amorphous InGaZnO4 with a low mass density of 5.24 g cm⁻³, O atom (bonded to 1 In and 3 Zn; 3.28 Å from the defect) at interstitial H (charge -1; as a hydroxyl; nearest metals Zn at 2.7 Å, In at 2.8 Å, Ga at 2.8 Å, In at 3.0 Å and Zn at 3.1 Å) / r²SCAN (remark: such values missed their lab check; a learned potential made the glass; metals trap two of the electrons, and in HSE06 such forms are almost never as stable as charge +1; includes a lasting rearrangement of the glass) / nuclear quadrupole coupling constant C_Q of ¹⁷O: 2.10 MHz / electric-field-gradient (EFG) asymmetry η: 0.70